TaW2 (P63/mmc); r²SCAN; DOS within ~0.4 eV of EF 0.749 states/eV per atom; Voigt–Reuss–Hill shear modulus 90.95 GPa; E_Hill 245.0 GPa; C11 416.1 GPa; C12 196.8 GPa; C13 197.1 GPa
RbK2NbO4 (I-42m), (100) surface, 11.8 Å film; r²SCAN; ionisation energy 5.17 eV
Nb6Mn7 (R-3m, No. 166), (10-11)-oriented surface, 12.4 Å slab; PET-OMat-S (machine-learned potential); surface energy per unit area 2.68 J/m^2
InSeO3F (P21/m, No. 11), (100)-oriented surface, 8.4 Å slab; LDA (remark: doubtful: it includes the strain energy of another functional's geometry); surface energy per unit area 0.50 J/m^2
BeHgS2 (R3m, No. 160); MACE-MPA-0 (machine-learned potential); Voigt–Reuss–Hill shear modulus 24.32 GPa; E_Hill 64.50 GPa; C11 85.16 GPa; C12 39.54 GPa; C13 45.01 GPa; C33 144.3 GPa
LaMnFeSi2 (I-4m2, No. 119), neutral vacant iron site, 25-atom supercell; HSEsol; DOS within ~0.4 eV of EF 0.336 states/eV per atom; near-EF spin polarization -18.71 %; total magnetization of the cell 30.46 μB; maximum local spin moment 3.886 μB
SrCa2LaIr (P2/m, No. 10), rhodium-for-iridium substitution, 1 out of 6; r²SCAN; DOS within ~0.4 eV of EF 0.713 states/eV per atom
Nb3B4 (Immm, No. 71), (100)-oriented surface, 4.7 Å slab; PET-OMat-S (machine-learned potential); surface energy per unit area 3.24 J/m^2
GaAl2B2As5 (R3m), Sn substituting for Ga, 1 in 4; LDA; calculated largest energy gap near the Fermi level 0.464 eV; calculated E_gap (HOMO-LUMO) 0.000 eV
elpasolite cesium sodium iron chloride, neutral vacant chlorine site, 30-atom supercell; HSE06; total magnetization of the cell 14 μB; maximum local spin moment 4.198 μB
Hf3Ti2In (Cmmm), (010) surface, 13.2 Å film; PET-OMAD-S (machine-learned potential); surface energy per unit area 2.00 J/m^2
MgPdGa (I4mm, No. 107), neutral vacant magnesium site, 27-atom supercell; SCAN+rVV10; DOS within ~0.4 eV of EF 0.307 states/eV per atom
TaNb2WSe8 (Pmm2, No. 25); r2SCAN+D3(BJ); lattice parameter along the a axis 3.416 angstrom; unit-cell edge length b 12.94 angstrom; cell parameter along the c axis 5.932 angstrom
Ba2CaCu2ZnO6 (P4/mmm, No. 123); vdW-DF2; DOS within ~0.4 eV of EF 0.124 states/eV per atom
AuAg5 (P-62m, No. 189); r2SCAN+SOC; DOS within ~0.4 eV of EF 0.269 states/eV per atom
Ta2NbSb (P42/mmc), neutral Sb vacancy, 32-atom cell, from the pure elements; rev-vdW-DF2 (remark: doubtful: it includes the strain energy of another functional's geometry); formation enthalpy 4.61 eV
Cs2As3 (Fmmm, No. 69); DD-RSH-CAM; calculated largest energy gap near the Fermi level 1.478 eV; calculated E_gap (HOMO-LUMO) 1.478 eV
Mg15ReP8N24 (P1, No. 1); r²SCAN; maximum local spin moment 1.494 μB
gallium vanadate (Pnc2, No. 30), silicon-for-gallium substitution, x_Si = 25%; rSCAN; total magnetization of the cell 1 μB; maximum local spin moment 0.895 μB
PdCuZnAl (P4mm), In substituting for Zn, 1 in 8; optB88-vdW (remark: doubtful: it includes the strain energy of another functional's geometry); substitution energy 0.49 eV
Ag4Cu, (0001)-oriented slab, t_film ≈ 11 Å, surface ∥ parent {111}_cubic, outermost Ag → Au; HSE06; DOS within ~0.2 eV of EF 0.243 states/eV per atom
WIrO4 (Cmmm, No. 65); r²SCAN; formation enthalpy -1.53 eV atom⁻¹
NbPtAu (Cmcm, No. 63); PET-MAD-S 1.6 (machine-learned potential); formation enthalpy -0.50 eV atom⁻¹
FeNiSe4 (P21/c, No. 14), (001)-oriented surface, 11.5 Å slab; HSE06 (remark: doubtful: it includes the strain energy of another functional's geometry); surface energy per unit area 0.46 J/m^2
BaYF5 (Immm); HSE06; calculated density 3.505 g/cm3; average nearest-neighbour interatomic distance 2.214 angstrom; mean interatomic distance between barium and its 6 nearest neighbouring atoms 2.625 angstrom
RbLiCl2 (Cmcm, No. 63), neutral vacant rubidium site, 48-atom supercell; r2SCAN+D3(BJ) (remark: doubtful); total magnetization of the cell 1 μB
YbPdPb (P-62m, No. 189), yttrium-for-ytterbium substitution, 1 out of 9; PET-OMat-S (machine-learned potential); substitution energy -0.12 eV
TiNbZn4 (F-43m, No. 216), copper-for-zinc substitution, 1 out of 16; PBEsol; near-EF spin polarization -11.31 %; total magnetization of the cell 2.573 μB; maximum local spin moment 0.343 μB
tetramanganese nitride (Pm-3m, No. 221), bismuth-for-manganese substitution (12-fold site), x_Bi = 12.5%; PBEsol+DMFT; largest lasting magnetic moment of any d shell in the paramagnetic regime 3.496 μB; instantaneous d-shell moment (maximum over sites) 3.674 μB
Hg3S2F2 (I213), O substituting for F, 12.5% O; HSE06 (remark: doubtful: the run may have ended in a false, metastable or unconverged electronic or spin state); calculated largest energy gap near the Fermi level 1.615 eV; calculated E_gap (HOMO-LUMO) 0.000 eV
Nb3V2N5 (P-6m2); rMS-RPBEl; DOS within ~0.4 eV of EF 0.184 states/eV per atom
HfZr3C4 (R-3m); r²SCAN; lattice parameter along the a axis 3.319 angstrom; cell parameter along the c axis 32.52 angstrom